Mg2Rh6C (space group Fm-3m) | PBEsol | bulk elastic modulus 216 GPa
W4AlC2As (space group P-6m2) | PBEsol | average DOS within approximately ±0.2 eV of the Fermi level 0.596 states/eV per atom
Ti2WNi (space group Fm-3m), +1.5% axial strain in the [001] direction | r²SCAN (remark: without LO-TO splitting) | top zone-centre optical mode 283 cm^-1
Fe3CoNi2 (space group P4/mmm) | PBEsol | average DOS within approximately ±0.2 eV of the Fermi level 0.946 states/eV per atom | DOS spin polarization near EF -33.71 % | GH 87.20 GPa | E_Hill 227.4 GPa | elastic stiffness constant C11 344.4 GPa | elastic stiffness constant C12 52.03 GPa
AuGeAs (space group P3m1) | LDA | average DOS within approximately ±0.2 eV of the Fermi level 0.418 states/eV per atom | average electron speed at the Fermi level 10.38 10⁵ m/s
NaAlPH (space group P63mc) | PBEsol on HSE06 bands + SOC | isotropically averaged electron mobility μe at 300 K 87.68 cm²/(V s) | μe in the basal plane at 300 K 109.0 cm²/(V s) | μe along c at 300 K 44.98 cm²/(V s) | p-type carrier mobility at 300 K (orientational average) 17.69 cm²/(V s) | hole mobility in the ab plane at 300 K 16.47 cm²/(V s) | hole mobility along the c axis at 300 K 20.13 cm²/(V s)
InGa3Al3Sb7 (space group R3m) | r²SCAN | theoretical VBM–CBM gap 0.26 eV
SnGe3Si6 (space group I-4m2), -2% axial strain in the [110] direction | r²SCAN | average transverse strain 0.557 %
MgBe2ZnS4 (space group P-42m) | r²SCAN | minimum optical phonon frequency ω_min at the Γ point (imaginary modes negative) 120.2 cm^-1
In2CoNiSb2 (space group R3m), -0.5% biaxial strain in the (10-10) plane | N12 | cell volume per atom 19.0 Å^3/atom
MgCdHgSe3 (space group Imm2) | PBEsol | E_f -0.66 eV atom⁻¹
AsTe2 (space group P21) | r2SCAN+D3(BJ) | mass per unit volume 5.984 g/cm³ | ⟨dNN⟩ 2.637 Å | a-axis length 4.488 Å | lattice constant b 11.27 Å | cell length c 7.579 Å | angle β between the conventional lattice vectors a and c 107.1 °
Sc3InY2N6 (space group P3m1) | HSE06 | theoretical direct gap Eg,dir 2.076 eV
Ti6AgGe (space group P-6m2), in the Ti6AgSn lattice | LDA+SOC (remark: doubtful: the average over energy may be far from the value at the Fermi level itself, and can even change the other way) | average DOS within approximately ±0.2 eV of the Fermi level 1.265 states/eV per atom
GaCl2I (space group C2/m) | LDA (remark: doubtful: it relaxed to a cell whose proportions differ from the given one's by over 8%; without LO-TO splitting) | top zone-centre optical mode 412 cm^-1
FeCuN (space group P4/nmm), at 12 GPa | TPSS | average DOS within approximately ±0.2 eV of the Fermi level 1.003 states/eV per atom | DOS spin polarization near EF -44.37 % | highest spin moment of any atom 1.981 μB